At the r2SCAN level, rhombohedral K<sub>2</sub>Sn<sub>2</sub>O<sub>3</sub> (R-3m) shows a net spin moment of 0.00 Bohr magnetons per atom.
At the r2SCAN+rVV10 level, AgZnInTe<sub>3</sub> (C222<sub>1</sub>) shows a net spin moment of 0.00 Bohr magnetons per atom.
At the r2SCAN level, Ba<sub>2</sub>Ni<sub>2</sub>I (P-6m2) (remark: the magnetic order is undecided) shows a net spin moment of 0.12 Bohr magnetons per atom.
According to r2SCAN+rVV10, Ca3PbSe4 (Pm-3m) has a net spin moment of 0.00 Bohr magnetons per atom.
According to rev-vdW-DF2, CdGa<sub>4</sub>Sb<sub>4</sub>S (R3m) has a net spin moment of 0.00 Bohr magnetons per atom.
At the r2SCANh level, Ag<sub>2</sub>MgGeSe<sub>4</sub> (Pc) shows a net spin moment of 0.00 Bohr magnetons per atom.
According to r2SCAN, MgZnO2 (P3m1) has a net spin moment of 0.00 Bohr magnetons per atom.
At the r2SCAN level, Er<sub>2</sub>Mn<sub>2</sub>Si<sub>2</sub>C (C2/m) (remark: 4f moments left out) shows a net spin moment of 0.00 Bohr magnetons per atom.
According to r2SCAN, MgCr2O4 (Fd-3m) has a net spin moment of 0.00 Bohr magnetons per atom.
At the r2SCAN level, Ti<sub>3</sub>W<sub>2</sub>MoB<sub>4</sub> (Amm2) shows a net spin moment of 0.00 Bohr magnetons per atom.
At the r2SCAN+U+rVV10 level, Sr2Fe3Sb(PO4)6 (R3) shows a net spin moment of 0.14 Bohr magnetons per atom.
According to r2SCAN, AgZn<sub>2</sub>InPo<sub>4</sub> (I-42m) has a net spin moment of 0.00 Bohr magnetons per atom.
At the PBEsol level, Sc3CrC3 (Cmcm) shows a net spin moment of 0.00 Bohr magnetons per atom.
According to r2SCAN, calcium thiosilicate (Ca<sub>2</sub>SiS<sub>4</sub>) (Pnma) has a net spin moment of 0.00 Bohr magnetons per atom.
According to PBEsol, Nb<sub>2</sub>BN (Cmcm) has a net spin moment of 0.00 Bohr magnetons per atom.
At the r2SCAN+rVV10 level, YWB<sub>4</sub> (Pbam) shows a net spin moment of 0.00 Bohr magnetons per atom.